With PBE, we obtain for Cd$_2$Mn$_3$Te$_5$ in No. 8 (remark: not the ground state) a maximum local spin moment of 4.290 μ_B.
With PBEsol, we obtain for GaInO$_3$ in No. 8 an average nearest-neighbor distance around In (CN = 4) of 2.105 Å.
With PBEsol, we obtain for a two-dimensional (2D) nanosheet of Hf$_4$P$_2$Se$_3$SCl$_2$ (remark: doubtful) an IP of 5.32 eV.
Calculations on the N$_\text{B}$ defect in MoAlB MAB phase (site fraction 1/10) with MACE-MPA-0 (machine-learned potential) yield a substitution energy E$_{sub}$ of 2.57 eV.